Simulation summary

rev-vdW-DF2//r2SCAN+rVV10 predicts that the reaction SnH4(g) → SnH3* + H* (dissociative adsorption) at the two atoms of one dimer (bare Ge and bare Ge) on bare Ge(001)-2×1 surface (A = 2.56 nm² per surface cell) (remark: r2SCAN+rVV10 missed its lab check on barriers; a barrierless path may exist) has an activation energy from the adsorbed state of 0.24 eV, a ΔE_TS with reactants at infinite separation as reference of -0.17 eV and an activation energy for the back reaction of 1.37 eV.

HSE06-D3(BJ)//r2SCAN+rVV10 with a ωB97M-V cluster correction predicts that the reaction O-H* + B(OiPr)3 → O-B(OiPr)2* + iPrOH (first ligand exchange) on α-cristobalite SiO2(101) with 4.9 single silanols per nm² (1.63 nm² cell) (remark: r2SCAN+rVV10 missed its lab check on barriers) has an activation energy from the adsorbed state of 1.06 eV, a saddle-point energy relative to the reactant asymptote of 0.03 eV, a transition-state energy relative to the adsorbed products of 1.27 eV and an overall energy barrier including desorption (largest rise from any state to a subsequent one) of 1.06 eV.

HSE06-D3(BJ)//r2SCAN+rVV10 gives the etch step (*N)HfF3 + HF(g) + H2O(g) → *NH + HfF4(g) + H2O(g) (HF breaking the last Hf-N back bond, with H2O as the proton's relay; once the site has reacted with 2 HF; Hf in place of the reacting Si atom; the site also has a dative bond to *NH2) on (0001) face of beta-Si3N4 carrying 6.0 NH2 and 6.0 NH groups per square nanometer (simulation cell of 1.50 nm²) (remark: r2SCAN+rVV10 missed its lab check on barriers; a higher saddle may lie on the way) an activation energy from the adsorbed state of 1.14 eV, a saddle-point energy relative to the separated-reactant asymptote of -0.31 eV, a transition-state energy relative to the adsorbed products of 1.57 eV and an overall energy barrier (largest increase from any state to a subsequent one, including desorption) of 2.54 eV.

r2SCAN+rVV10 predicts that the reaction SiHCl(g) → SiHCl* (addition to dangling bonds; one Si atom bonds to the bare site) at a bare Si atom on otherwise H-covered 3C-SiC(001)-2×1 (H on an adjacent Si, 1.52 nm² surface cell) (remark: this method missed its lab check on barriers; no saddle was found) has an activation energy from the start of the reaction path of 0.00 eV.

HSE06-D3(BJ)//r2SCAN+rVV10 with a ωB97M-V cluster correction gives the etch step H2O2(g) → H2O (near the surface, with no covalent bond to it) + O (on the site's own Si and its neighbour Si), with the surface's Si-Si parted (the first reaction of H2O2 near the Si-Si back bond of (*Si)(*SiH)SiF2; once the site has reacted with 1 HF) on Si(110), with one H on each top Si atom (1.25 nm² cell) (remark: r2SCAN+rVV10 missed its lab check on barriers; another bond may react more easily) an activation energy from the adsorbed state of 0.83 eV, a saddle-point energy relative to the separated-reactant asymptote of 0.52 eV and an energy barrier for the reverse reaction of 6.26 eV.